crystal; symmetry; method; energy of mixing from Sr and Ca in the P63/mmc structure [meV/atom]
hexagonal ordered Sr0.75Ca0.25; P63/mmc; PET-OMAD-S (machine-learned potential); 7.840
SrCa7; P-6m2; DFT (r2SCAN); 9.135